{"compound": "211 MAX phase vanadium aluminum carbide", "system": "isolated Ti impurity", "method": "r²SCAN", "remark": "it replaces V", "heat of solution ΔH_sol at the solubility limit [eV]": 0.03, "volume change ΔV [Å³ per solute atom]": 2.2}
{"compound": "FeTe (iron telluride)", "space_group": "Cmme", "method": "HSE", "calculated Eg (1L) [eV]": 1.24}